First-principles data

r2SCAN + T-matrix and Boltzmann transport predicts that Fe on B's site in BN in F-43m (charge -2, 3 unpaired electrons, no free-carrier scattering, 1e20 defects/cm³) (remark: this method missed its lab check on dopants that give free carriers; the defect's scattering is probably a little low; leaves out scattering by the defect's spin or reorientation) has a mean phonon-defect scattering rate τ⁻¹ at 3 THz from the force-constant perturbation VK alone of 0.16 ns⁻¹, a mean phonon-defect scattering rate τ⁻¹ at 4 THz from the force-constant perturbation VK alone of 0.54 ns⁻¹, a mean phonon-defect scattering rate τ⁻¹ at 6 THz from the force-constant perturbation VK alone of 3.2 ns⁻¹, a mean phonon-defect scattering rate τ⁻¹ at 8 THz from the force-constant perturbation VK alone of 15 ns⁻¹, a mean phonon-defect scattering rate τ⁻¹ at 12 THz from the force-constant perturbation VK alone of 250 ns⁻¹ and a mean phonon-defect scattering rate τ⁻¹ at 16 THz from the force-constant perturbation VK alone of 170 ns⁻¹.